Formula; Symmetry; System; experimental value; Functional; Remark; Result
wurtzite CdS; P63mc; +2.4% biaxial strain in the (11-20) plane, other dimensions held; unstrained CdS (P63mc): hole mass = 0.8 m_e (density-of-states); DFT (LDA); -; "directionally averaged hole effective mass (harmonic mean) 0.292 m₀; strain energy 11.51 meV/atom; ⟨σ_∥⟩ (tension positive) 3.305 GPa"
LuPb2NbO6; P4/mmm; -; -; DFT-PBEsol; doubtful; directionally averaged hole effective mass (harmonic mean) 0.795 m₀
Bi2SeTe2; -; 2D sheet, +1% uniaxial strain in its plane, at right angles to a shortest lattice vector; -; DFT-r2SCAN; -; directionally averaged hole effective mass (harmonic mean) 0.558 m₀
In8Te2Se5S; -; sheet, -1.5% uniaxial strain in its plane, at right angles to a shortest lattice vector; -; DFT-PBEsol; -; "directionally averaged hole effective mass (harmonic mean) 0.273 m₀; strain energy 1.226 meV/atom; uniaxial membrane stress (negative in compression) -0.723 N/m"
WMoSe4; -; 2D sheet, +2.25% uniaxial strain along a shortest lattice vector, other dimensions held; -; DFT-PBE; -; "directionally averaged hole effective mass (harmonic mean) 0.513 m₀; strain energy 5.373 meV/atom; uniaxial membrane stress (negative in compression) 2.357 N/m"
Sr3GeSe; P3m1; -; -; DFT-PBEsol; doubtful; directionally averaged hole effective mass (harmonic mean) 0.447 m₀
orthorhombic In2AlN3; #71; on the lattice of Sc2AlN3; -; optB88-vdW; -; directionally averaged hole effective mass (harmonic mean) 0.545 m₀
trigonal In4GaAlN6; #156; -; -; PW91; doubtful: the gap is so narrow that the bands may be inverted; directionally averaged hole effective mass (harmonic mean) 0.143 m₀
hexagonal TiSiO4; #187; +3% uniaxial strain along [1-100]; -; DFT (LDA); doubtful; directionally averaged hole effective mass (harmonic mean) 1.660 m₀
Li2TaNbS6; R3; -; -; DFT-PBE; -; directionally averaged hole effective mass (harmonic mean) 0.734 m₀
tetragonal Rb2CsScF6; #87; +2.4% biaxial strain in the (110) plane, other dimensions held; -; DFT-r2SCAN; doubtful; directionally averaged hole effective mass (harmonic mean) 4.441 m₀
rhombohedral CSn3O8; #160; -; -; DFT-PBE; -; directionally averaged hole effective mass (harmonic mean) 4.064 m₀
WMo3S8; -; sheet, +4.5% uniaxial strain along a shortest lattice vector; -; GFN1-xTB (tight binding); -; "directionally averaged hole effective mass (harmonic mean) 1.046 m₀; strain energy 14.97 meV/atom; uniaxial membrane stress (negative in compression) 3.303 N/m"
monoclinic ScGa2In3N6; #12; +3% uniaxial strain along [001]; -; DFT-r2SCAN; -; "directionally averaged hole effective mass (harmonic mean) 0.628 m₀; strain energy 9.260 meV/atom; uniaxial tensile stress (negative in compression) 8.519 GPa"
monoclinic W3MoSe4Te4; #8; -; -; PBE+D3(BJ); -; directionally averaged hole effective mass (harmonic mean) 1.272 m₀
rhombohedral Sr2BN2Br; #166; -3% biaxial strain in the (0001) plane; -; revPBE+D3(BJ); doubtful; directionally averaged hole effective mass (harmonic mean) 3.211 m₀
AlGaB2As4; P-42m; -; -; DFT-PBEsol; -; "directionally averaged hole effective mass (harmonic mean) 0.198 m₀; G_H 63.83 GPa; Young's modulus (Voigt–Reuss–Hill average) 156.7 GPa; elastic stiffness c11 149.5 GPa; elastic stiffness c12 66.26 GPa"
Y4AlN5; R-3m; -; -; optB88-vdW; -; directionally averaged hole effective mass (harmonic mean) 0.404 m₀
Sc3InAl2N6; C2; -3% uniaxial strain along [001]; -; DFT-r2SCAN; -; "directionally averaged hole effective mass (harmonic mean) 0.530 m₀; strain energy 12.51 meV/atom; uniaxial tensile stress (negative in compression) -12.64 GPa"
rhombohedral MgZnGe2O6; #146; -; -; PBE+D3(BJ); doubtful; directionally averaged hole effective mass (harmonic mean) 2.529 m₀
monoclinic Ca4GeN4; #14; -1.5% biaxial strain in the (010) plane; -; DFT-PBEsol; -; "directionally averaged hole effective mass (harmonic mean) 1.198 m₀; strain energy 4.284 meV/atom; ⟨σ_∥⟩ (tension positive) -3.112 GPa"
monoclinic Cd2Sc2InGaO8; #12; -1% biaxial strain in the (010) plane; -; SCAN; doubtful; directionally averaged hole effective mass (harmonic mean) 1.510 m₀
trigonal Sn4S5Se3; #156; -1% biaxial strain in the (0001) plane; -; PBE+D3(BJ); doubtful: the gap is so narrow that the bands may be inverted; directionally averaged hole effective mass (harmonic mean) 0.558 m₀
GeSi2N4; P21/m; +4.5% shear strain between [010] and [100]; -; DFT-PBE; -; "directionally averaged hole effective mass (harmonic mean) 1.150 m₀; strain energy 5.816 meV/atom; shear component of the stress tensor 3.663 GPa"
tetragonal BaSnHf2O6; #123; at 10 GPa; -; GLLB-SC; doubtful; directionally averaged hole effective mass (harmonic mean) 1.004 m₀
In3AlO6; Cm; -; -; DFT-PBE; doubtful; directionally averaged hole effective mass (harmonic mean) 1.998 m₀
orthorhombic SrPbAsBr; #25; -; -; PBE+D3+SOC; -; directionally averaged hole effective mass (harmonic mean) 0.737 m₀
trigonal SnSiC2; #156; -; -; DFT-PBE; -; directionally averaged hole effective mass (harmonic mean) 0.457 m₀
rhombohedral Ge3Si3N8; #146; +1.5% uniaxial strain along [0001]; -; DFT-PBEsol; doubtful; directionally averaged hole effective mass (harmonic mean) 1.311 m₀
rhombohedral CdZnSi2O6; #146; +1% uniaxial strain along [1-100]; -; DFT-PBE; doubtful; directionally averaged hole effective mass (harmonic mean) 2.148 m₀
orthorhombic Na2YTe2F; #65; -; -; WC; -; "directionally averaged hole effective mass (harmonic mean) 0.690 m₀; G_H 20.15 GPa; Young's modulus (Voigt–Reuss–Hill average) 51.46 GPa; Poisson's ratio (Voigt–Reuss–Hill average) 0.277; v_L (polycrystal) 4.013 km/s"
SnSi3Ge4; P-4m2; -1.6% uniaxial strain along [001]; -; GFN1-xTB (tight binding); doubtful: the gap is so narrow that the bands may be inverted; directionally averaged hole effective mass (harmonic mean) 0.131 m₀